First-principles data

With HSE06 hybrid DFT, we obtain for a Br substitutional on O (Br_O) in bixbyite In2O3 (charge +2, spin 1/2, about C1 symmetry, nucleus: In with 4 O at 2.05 to 2.13 Å and 1 Br at 2.48 Å, 2.54 Å from the atom with the most spin) (remark: the isotropic part lacks core polarization) a ¹¹⁵In isotropic hyperfine constant of -16.0 MHz and an axial hyperfine parameter b for indium-115 (with A∥ = a + 2b) of -2.25 MHz.